crystal & system & functional & remark & result \\
\hline
the reaction RuO(chd)* → RuO* + chd* on Ru(0001) & chd: 1,3-cyclohexadiene & harmonic transition-state theory on optB88-vdW//rev-vdW-DF2 & the same calculation in rev-vdW-DF2 missed its lab check on barriers; the barrier may be far too high, as the path may not begin at the reactant's lowest pose; only an estimate, as no saddle converged & log10 of the forward rate constant in s⁻¹ (200 °C) -1.5; log10 of the forward rate constant in s⁻¹ (300 °C) 1.3; log10 of the forward rate constant in s⁻¹ (400 °C) 3.2; log10 of the backward rate constant in s⁻¹ (300 °C, per site at unit coverages) 2.1 \\
the reaction Hacac* → acac* + H* on Mo(111) & Hacac: acetylacetone (enol), acac: acetylacetonate & harmonic transition-state theory on RPBE//rev-vdW-DF2 & - & log10 of the forward rate constant in s⁻¹ (200 °C) 9.6; log10 of the forward rate constant in s⁻¹ (300 °C) 10.3; log10 of the forward rate constant in s⁻¹ (400 °C) 10.8; log10 of the backward rate constant in s⁻¹ (300 °C, per site at unit coverages) -0.2; log10 of the reaction probability per collision from the gas (300 °C) -2.2 \\